Computed values

| formula | system | functional | remark | result |
|---|---|---|---|---|
| clean C54-TiSi2(001) slab | Si atom (in SiH2; bonded to 2 H, and to 2 Si and 2 Ti of the surface) of reacted SiH3Cl (split into SiH3 (on Si and Ti) and Cl (on Ti)), adsorbed at a surface density of 0.64 × 10¹⁴ per cm² | PBEsol ΔSCF on r²SCAN+rVV10 geometries | not checked against measurements; the thin slab distorts; the surface is metastable, as it has a lower form; other products may be lower | vacuum-referenced Si 2p3/2 BE shift (adsorbate-free substrate's work function added) from the gas-phase SiH3Cl value for Si with bonds to 3 H and Cl -4.10 eV |
| bare W(110) | Si atom (bonded to N and 3 C) of intact adsorbed trimethyl(pyrrolidino)silane, coverage 0.88 per nm² | r²SCAN ΔSCF on r²SCAN+rVV10 geometries | not checked against measurements; the hole is probably overscreened in this small cell | core-level Si 2p3/2 binding-energy shift (relative to Si bonded to N and 3 C in gaseous SiMe3(NC4H8), after adding the adsorbate-free surface's work function) 0.48 eV; final-state (screening) part of the Si 2p3/2 shift (relative to Si bonded to N and 3 C in gaseous SiMe3(NC4H8), after adding the adsorbate-free surface's work function) -1.72 eV |
| Ge(100)-(2×1):H with H–Ge–Ge–H dimers | Si atom (in Cl5Si2; bonded to 2 Cl and Si, and to Ge of the surface) of the adsorbed product of the step Ge-H* + Si2Cl6 → Ge-Si(SiCl3)Cl2* + HCl (SiCl3 = trichlorosilyl), adsorbed at a surface density of 0.78 × 10¹⁴ per cm² | HSE06 ΔSCF on r²SCAN+rVV10 geometries | not checked against measurements; the product may have lower forms | Si 2p3/2 binding energy shift relative to Si bonded to 3 Cl and Si in gas-phase Si2Cl6 -2.96 eV |
| bare Ir(111) surface | Si atom (in C8H20N2Si; bonded to 2 N, and to 2 Ir of the surface) of reacted SiH2(NHtBu)2 (split into C8H20N2Si (on Ir) and 2 × H (on Ir)), adsorbed at a surface density of 0.63 × 10¹⁴ per cm² | r²SCAN ΔSCF on r²SCAN+rVV10 geometries | not checked against measurements; other products may be lower | core-level Si 2p3/2 binding-energy shift (relative to Si bonded to 2 H and 2 N in gaseous SiH2(NHtBu)2, after adding the adsorbate-free surface's work function) -0.80 eV; initial-state part of the Si 2p3/2 shift (relative to Si bonded to 2 H and 2 N in gaseous SiH2(NHtBu)2, after adding the adsorbate-free surface's work function) 2.26 eV; final-state (screening) part of the Si 2p3/2 shift (relative to Si bonded to 2 H and 2 N in gaseous SiH2(NHtBu)2, after adding the adsorbate-free surface's work function) -3.06 eV |
| Si0.5Ge0.5(100)-(2×1), with one H on each dimer atom | Si atom (in C4H12NSi; bonded to 2 H and N, and to Si of the surface) of the adsorbed product of the step Si-H* + SiH2(NEt2)2 → Si-SiH2(NEt2)* + HNEt2, coverage 0.82 per nm² | HSE06 ΔSCF on r²SCAN+rVV10 geometries | not checked against measurements; one random arrangement of the alloy; the product may have lower forms | Si 2p3/2 XPS binding-energy shift referenced to Si bonded to 2 H and 2 N in gaseous H2Si[N(C2H5)2]2 -1.25 eV |
| ZrO2(-111) (monoclinic, clean surface) | Si atom (bonded to 3 H and N; one of 2 alike) of intact adsorbed trisilylamine, adsorbed at a surface density of 0.75 × 10¹⁴ per cm² | HSE06 ΔSCF on r²SCAN+rVV10 geometries | not checked against measurements; at best metastable, as a reacted form is lower | Si 2p3/2 core-level shift (CLS) referenced to Si coordinated by 3 H and N in gas-phase SiH3(NSi2H6) -1.20 eV |
| HfO2(-111) (monoclinic, clean surface) | Si atom (bonded to O and 3 C) of intact adsorbed SiMe3(OMe), adsorbed at a surface density of 0.76 × 10¹⁴ per cm² | r²SCAN ΔSCF on r²SCAN+rVV10 geometries | not checked against measurements | core-level Si 2p3/2 binding-energy shift (relative to Si bonded to O and 3 C in gaseous SiMe3(OMe)) 0.49 eV; initial-state part of the Si 2p3/2 shift (relative to Si bonded to O and 3 C in gaseous SiMe3(OMe)) 1.51 eV; final-state (screening) part of the Si 2p3/2 shift (relative to Si bonded to O and 3 C in gaseous SiMe3(OMe)) -1.02 eV |
| clean, distorted cubic TaN(100) surface | Si atom (bonded to 3 Cl, and to N of the surface) of intact adsorbed Si2Cl6, adsorbed at a surface density of 0.65 × 10¹⁴ per cm² | r²SCAN ΔSCF on r²SCAN+rVV10 geometries | not checked against measurements; the thin slab distorts; the surface is metastable, as it has a lower form; partly dissociated, with a bond stretched by over 18%; the slab is probably too thin, so it may be 0.4 eV off | work-function-corrected Si 2p3/2 BE shift (adsorbate-free surface Φ added) relative to Si bonded to 3 Cl and Si in gas-phase Si2Cl6 -4.98 eV; silicon 2p3/2 binding energy shift excluding final-state relaxation (measured from Si with 3 Cl and one Si as bonded neighbours in Si2Cl6 vapour, aligned to the vacuum level by adding the adsorbate-free work function) -2.33 eV; final-state part of ΔBE(Si 2p3/2) vs. Si bonded to 3 Cl and Si in Si2Cl6(g) (work function Φ of the adsorbate-free surface added) -2.65 eV |